Simulation summary

Within rev-vdW-DF2, C2H4* → 2 CH2* on Hf/N-terminated HfN(100) is found to have a breaking C–C bond length in the transition state of 2.32 Å, a modulus of the imaginary harmonic frequency of the transition structure on a rigid slab of 440 cm^-1, a q_Bader(ads) at the TS of -1.41 e and an E_ZPE(TS) − E_ZPE(IS) of -0.10 eV.

Within rev-vdW-DF2, the reaction CHCHCH* → C2H2* + CH* on Ir(100) is found to have a breaking C–C bond length in the transition state of 2.02 Å, a modulus of the imaginary harmonic frequency of the transition structure on a rigid slab of 326 cm^-1, a q_Bader(ads) at the TS of -0.51 e and an E_ZPE(TS) − E_ZPE(IS) of -0.08 eV.

Within rev-vdW-DF2, the reaction CH3C(CH2)N* → CH3CN* + CH2* on Si-terminated CoSi2(111) precovered with 5.4 N per nm² (1.12 nm² cell) (remark: the layer has a lower arrangement that the search missed; the barrier may be too high, as the path starts above the reactants' lowest state; the surface itself rearranges; may include a further rebuilding of the surface; the layer is metastable) is found to have a breaking C–C bond length in the transition state of 2.05 Å, a modulus of the imaginary harmonic frequency of the transition structure on a rigid slab of 295 cm^-1, a q_Bader(ads) at the TS of -1.61 e and an E_ZPE(TS) − E_ZPE(IS) of -0.11 eV.

CHCHC* → CHC* + CH* on Si/Ti-terminated Ti5Si3(0001) was studied in rev-vdW-DF2 (remark: the program warned about an electronic state), where its breaking C–C bond length in the transition state equals 1.91 Å, its modulus of the imaginary harmonic frequency of the transition structure on a rigid slab equals 290 cm^-1, its q_Bader(ads) at the TS equals -2.65 e and its E_ZPE(TS) − E_ZPE(IS) equals -0.08 eV.

CCHCHCHCC* decomposition to CHCHCHC* and C2* over the Si-terminated (210) facet of TiSi (lattice parameters ordered b < c < a) was studied in rev-vdW-DF2 (remark: a much lower path may exist), where its breaking C–C bond length in the transition state equals 1.98 Å, its modulus of the imaginary harmonic frequency of the transition structure on a rigid slab equals 232 cm^-1, its q_Bader(ads) at the TS equals -3.82 e and its E_ZPE(TS) − E_ZPE(IS) equals -0.11 eV.

the CHCO* fragmentation step giving CH* + CO* on an Rh(100) slab was studied in rev-vdW-DF2, where its breaking C–C bond length in the transition state equals 1.59 Å, its modulus of the imaginary harmonic frequency of the transition structure on a rigid slab equals 186 cm^-1, its q_Bader(ads) at the TS equals -0.52 e and its E_ZPE(TS) − E_ZPE(IS) equals -0.05 eV.